{"compound": "Ti4Mo3", "space_group": "Cm", "system": "at 5 GPa", "method": "PBEsol", "average volume per atom [A^3/atom]": 15.3}
{"compound": "hexagonal MoNb2P5Ta2", "space_group": "P-6m2, #187", "system": "[11-20] axis strained uniaxially by -2.25%", "method": "PET-OMat-S (machine-learned potential)", "average volume per atom [A^3/atom]": 15.6}
{"compound": "trigonal AgIn2NiPd2", "space_group": "P3m1, #156", "method": "PET-MAD-S 1.6 (machine-learned potential)", "average volume per atom [A^3/atom]": 16.3}
{"compound": "trigonal NbS8WZr2", "space_group": "P3m1, #156", "system": "external pressure of 0.5 GPa", "method": "HSE06+D3(BJ)", "average volume per atom [A^3/atom]": 19.1}